DFT results

HSE06 on r²SCAN geometries predicts that an O atom (bonded to 2 In, 1 Ga and 1 Zn; 2.95 Å from the defect) at an O vacancy holding one H (charge +1; as H on metal; the missing O was bonded to 2 In and 1 Ga; nearest metals Ga at 1.8 Å, In at 2.3 Å, In at 2.4 Å, Ga at 3.3 Å and Zn at 3.4 Å) in low-density amorphous InGaZnO₄ (4.75 g/cm³) (remark: such values missed their lab check; a learned potential made the glass; the sign means little, as η is near 1) has a ¹⁷O C_Q of 2.64 MHz.